DFT results

## gas-phase dissociative ionization e⁻ + BMe2(NEt2) → BMe(NEt2)⁺ + CH3 + 2 e⁻
ωB97M-V//ωB97X-D3(BJ) results
remark: not checked against measurements
thermochemical threshold energy at 0 K: 9.71 eV

## the gas-phase dissociative electron attachment e⁻ + AsH(CF3) → As(CF3)⁻ + H
r²SCAN-D4//ωB97X-D3(BJ) results
remark: not checked against measurements
thermochemical threshold energy at 0 K: 1.21 eV

## the gas-phase dissociative ionization e⁻ + YBr → Y⁺ + Br + 2 e⁻
B2GP-PLYP-D3(BJ)//ωB97X-D3(BJ) results
remark: not checked against measurements; includes a large, rough spin-orbit shift; a ground state's spin is unsure
thermochemical threshold energy at 0 K: 10.78 eV

## AlBr3-loss channel in gas-phase electron ionization of (AlBr3)2 yielding AlBr3⁺ and 2 electrons
ωB97M-V//ωB97X-D3(BJ) results
remark: not checked against measurements
thermochemical threshold energy at 0 K: 11.67 eV

## gas-phase dissociative ionization e⁻ + SiMe(vinyl) → Si(vinyl)⁺ + CH3 + 2 e⁻
r²SCAN-D4//ωB97X-D3(BJ) results
remark: not checked against measurements
thermochemical threshold energy at 0 K: 9.80 eV

## gas-phase dissociative ionization e⁻ + In(C5Me5)Me → In(C5Me5) + CH3⁺ + 2 e⁻
r²SCAN-D4//ωB97X-D3(BJ) results
remark: not checked against measurements
thermochemical threshold energy at 0 K: 10.44 eV

## gas-phase dissociative ionization e⁻ + ZnEt(vinyl) → ZnEt⁺ + C2H3 + 2 e⁻
B2GP-PLYP-D3(BJ)//ωB97X-D3(BJ) results
remark: not checked against measurements
thermochemical threshold energy at 0 K: 10.31 eV

## gas-phase electron-impact dissociative ionization InClBr2 + e⁻ → Cl⁺ + InBr2 + 2e⁻
B2GP-PLYP-D3(BJ)//ωB97X-D3(BJ) results
remark: not checked against measurements
thermochemical threshold energy at 0 K: 16.44 eV

## gas-phase dissociative ionization e⁻ + Cu(NHMe) → Cu⁺ + NHMe + 2 e⁻
r²SCAN-D4//ωB97X-D3(BJ) results
remark: not checked against measurements
thermochemical threshold energy at 0 K: 10.45 eV

## gas-phase dissociative electron attachment e⁻ + i-C3F7OCH3 → CF3CF(O)CF3 + CH3⁻, parent molecule: heptafluoroisopropyl methyl ether
B2GP-PLYP-D3(BJ)//ωB97X-D3(BJ) results
remark: not checked against measurements
thermochemical threshold energy at 0 K: 3.73 eV

## the gas-phase dissociative ionization e⁻ + Mg(O2CH)2 → Mg(O2CH) + O2CH⁺ (rearranged) + 2 e⁻
CCSD(T)//ωB97X-D3(BJ) results
remark: not checked against measurements
thermochemical threshold energy at 0 K: 13.23 eV

## gas-phase dissociative electron attachment e⁻ + SiMeF3 → SiF3⁻ + CH3
CCSD(T)//ωB97X-D3(BJ) results
remark: not checked against measurements
thermochemical threshold energy at 0 K: 1.99 eV

## the gas-phase dissociative ionization e⁻ + Ti(OMe)4(OH2) → Ti(OMe)3(OH2)⁺ + OCH3 + 2 e⁻
r²SCAN-D4//ωB97X-D3(BJ) results
remark: not checked against measurements
thermochemical threshold energy at 0 K: 9.06 eV

## W⁻ formation from gaseous W(NO) by electron attachment with loss of neutral NO
ωB97M-V//ωB97X-D3(BJ) results
remark: not checked against measurements; a ground state's spin is unsure; spin-contaminated
thermochemical threshold energy at 0 K: 1.61 eV

## gas-phase ion-pair formation e⁻ + Ti(C5Me5)(OMe)2 → Ti(C5Me5)(OMe)⁺ + OCH3⁻ + e⁻
r²SCAN-D4//ωB97X-D3(BJ) results
remark: not checked against measurements
thermochemical threshold energy at 0 K: 8.54 eV

## the gas-phase ion-pair formation e⁻ + Me2C=CH2 → CH3C(CH)CH3⁺ (rearranged) + H⁻ + e⁻, parent molecule: isobutene
r²SCAN-D4//ωB97X-D3(BJ) results
remark: not checked against measurements
thermochemical threshold energy at 0 K: 10.97 eV

## gas-phase ion-pair formation e⁻ + ZnH(SiMe3) → Zn(SiMe3)⁺ + H⁻ + e⁻
ωB97M-V//ωB97X-D3(BJ) results
remark: not checked against measurements
thermochemical threshold energy at 0 K: 8.33 eV

## gas-phase dissociative ionization e⁻ + CF3OCHF2 → CF3O⁺ (much stretched) + CHF2 + 2 e⁻, parent molecule: difluoromethyl trifluoromethyl ether
ωB97M-V//ωB97X-D3(BJ) results
remark: DFT may falsely share the charge between the ion's pieces
thermochemical threshold energy at 0 K: 17.28 eV

## gas-phase dissociative electron attachment e⁻ + Zr(NMe2)3 → Zr(NMe2)2 + NMe2⁻
ωB97M-V//ωB97X-D3(BJ) results
remark: not checked against measurements; a ground state's spin is unsure; spin-contaminated
thermochemical threshold energy at 0 K: 3.38 eV

## gas-phase dissociative ionization e⁻ + SnF4(py) → SnF4 + pyridine⁺ + 2 e⁻, py: pyridine
ωB97M-V//ωB97X-D3(BJ) results
remark: not checked against measurements
thermochemical threshold energy at 0 K: 10.42 eV

## ion-pair production in the gas phase (e + PbO2 → PbO⁺ + O⁻ + e)
B2GP-PLYP-D3(BJ)//ωB97X-D3(BJ) results
remark: not checked against measurements
thermochemical threshold energy at 0 K: 9.55 eV

## gas-phase ion-pair formation e⁻ + SiMe2Br → SiMeBr⁺ + CH3⁻ + e⁻
ωB97M-V//ωB97X-D3(BJ) results
remark: not checked against measurements
thermochemical threshold energy at 0 K: 10.71 eV

## gas-phase dissociative electron attachment e⁻ + ZnMe(OMe) → Zn(OMe)⁻ + CH3
PBE0-D3(BJ)//ωB97X-D3(BJ) results
remark: not checked against measurements
thermochemical threshold energy at 0 K: 1.51 eV

## gas-phase dissociative electron attachment e⁻ + Ru(CO)3(tBu-dad) → Ru(CO)2(tBu-dad)⁻ + CO, tBu-dad: 1,4-di-tert-butyl-1,4-diazabutadiene
ωB97M-V//ωB97X-D3(BJ) results
remark: not checked against measurements
thermochemical threshold energy at 0 K: -0.46 eV

## gas-phase ion-pair formation e⁻ + Ir(dmae)2 → Ir(dmae)⁻ + dmae⁺ (rearranged) + e⁻, dmae: 2-dimethylaminoethoxo
B2GP-PLYP-D3(BJ)//ωB97X-D3(BJ) results
remark: not checked against measurements; a ground state's spin is unsure
thermochemical threshold energy at 0 K: 10.17 eV

## gas-phase dissociative ionization e⁻ + SiH2(NHMe2) → SiH2 + HNMe2⁺ + 2 e⁻
CCSD(T)//ωB97X-D3(BJ) results
remark: not checked against measurements
thermochemical threshold energy at 0 K: 9.71 eV

## gas-phase ion-pair formation e⁻ + GeHEt2 → GeHEt⁻ + C2H5⁺ + e⁻
PBE0-D3(BJ)//ωB97X-D3(BJ) results
remark: not checked against measurements
thermochemical threshold energy at 0 K: 9.28 eV

## electron-induced heterolytic cleavage TiH3Cl → TiH2Cl⁺ + H⁻ with isomerization of the cation in the gas phase
CCSD(T)//ωB97X-D3(BJ) results
remark: not checked against measurements
thermochemical threshold energy at 0 K: 9.24 eV

## electron-impact ion-pair formation from gas-phase La(CF3)2 yielding rearranged La(CF3)⁺ and the CF3⁻ anion
ωB97M-V//ωB97X-D3(BJ) results
remark: not checked against measurements; the neutral has a lower form
thermochemical threshold energy at 0 K: 5.35 eV

## gas-phase ion-pair formation e⁻ + AuMe → Au⁻ + CH3⁺ + e⁻
CCSD(T)//ωB97X-D3(BJ) results
remark: not checked against measurements
thermochemical threshold energy at 0 K: 10.20 eV

## gas-phase dissociative electron attachment e⁻ + InMe2(CH2tBu) → InMe(CH2tBu) + CH3⁻
r²SCAN-D4//ωB97X-D3(BJ) results
remark: not checked against measurements
thermochemical threshold energy at 0 K: 2.55 eV

## the gas-phase dissociative electron attachment e⁻ + WO2(OMe)2 → WO2(OMe) + OCH3⁻
B2GP-PLYP-D3(BJ)//ωB97X-D3(BJ) results
remark: not checked against measurements
thermochemical threshold energy at 0 K: 3.24 eV